Y8As4P3S (space group R-3m), neutral Y vacancy (next to 3 As, 2 P and 1 S), 32-atom cell, from the pure elements; PBEsol; defect formation energy: 5.83 eV
BaScCuTe3 (space group Cmcm), neutral interstitial Sc (Sc_i), 36-atom supercell, referenced to the pure elements; BEEF-vdW (remark: doubtful: it includes the strain energy of another functional's geometry); defect formation energy: 1.93 eV
CaPd6In6 (space group C2/m), neutral Ca-on-In antisite (Ca_In) (6-fold site), 26-atom supercell, referenced to the pure elements; r2SCAN+D3(BJ)+SOC (remark: doubtful: it includes the strain energy of another functional's geometry); defect formation energy: 0.12 eV
AgCo2GaF8 (space group Cmmm), neutral H interstitial (H_i), 24-atom supercell, referenced to the pure elements; LAK (remark: not the ground state; doubtful: it includes the strain energy of another functional's geometry); defect formation energy: -1.01 eV
ordered Sn0.2Si0.8 (space group I-4m2), neutral Si-on-Sn antisite (Si_Sn), Sn-rich case, periodic cell with 30 atoms; MACE-MPA-0 (machine-learned potential); defect formation energy: -0.47 eV
La2GeMoO8 (space group I-4), neutral vacant O site (Va_O) (next to 1 Ge), 24-atom supercell, referenced to the pure elements; r2SCAN+rVV10; defect formation energy: 4.41 eV
Y3Rh9Sn3Si2 (space group P-62m), neutral vacant Rh site (Va_Rh) (12-fold site), 34-atom supercell, referenced to the pure elements; optB88-vdW (remark: doubtful: it includes the strain energy of another functional's geometry); defect formation energy: 1.80 eV
ordered MoS1.75Te0.25 (space group P3m1), neutral vacant Mo site (Va_Mo) (site 4 of 4), 36-atom supercell, referenced to the pure elements; LDA (remark: doubtful: it includes the strain energy of another functional's geometry); defect formation energy: 3.81 eV
Na2MnSnO4 (space group P2/m), neutral vacant O site (Va_O) (next to 1 Mn, 3 Na and 2 Sn), 32-atom supercell, referenced to the pure elements; PBEsol; defect formation energy: 4.01 eV
MgCoB (space group P4/nmm), neutral vacant Mg site (Va_Mg), 24-atom supercell, referenced to the pure elements; HSE06 (remark: doubtful: it includes the strain energy of another functional's geometry); defect formation energy: 1.90 eV
Li2SrAsH (space group Cmcm), neutral vacant Sr site (Va_Sr), 40-atom supercell, referenced to the pure elements; LDA (remark: doubtful: it includes the strain energy of another functional's geometry); defect formation energy: 3.98 eV
MgPb3Sn2Te6 (space group P-1), neutral vacant Te site (Va_Te) (next to 2 Mg, 3 Pb and 1 Sn), 36-atom supercell, referenced to the pure elements; PBEsol; defect formation energy: 2.11 eV